First-principles data

MnSn2O6 (space group P42/mnm) by r²SCAN+U+rVV10 -> site magnetic moment (max.) 2.65 Bohr magnetons, volume magnetization μ0M 0.35 T, energy change from FM to the most stable non-FM ordering 2 meV per magnetic atom
Rb8Li8Mg7NiO16 (space group Cm) by r2SCAN (remark: the magnetic order is undecided) -> site magnetic moment (max.) 1.54 Bohr magnetons, volume magnetization μ0M 0.04 T, energy change from FM to the most stable non-FM ordering 0.0 meV per magnetic atom
NiGa2Se4 (space group P-3m1) by r²SCAN+rVV10 -> site magnetic moment (max.) 1.32 Bohr magnetons, volume magnetization μ0M 0.00 T, energy change from FM to the most stable non-FM ordering -61 meV per magnetic atom
NbTeS (space group R3m) by r²SCAN+rVV10 (remark: the magnetic order is undecided) -> site magnetic moment (max.) 0.41 Bohr magnetons, volume magnetization μ0M 0.13 T, unsigned degree of spin polarisation at EF 74 %, energy change from FM to the most stable non-FM ordering 0.0 meV per magnetic atom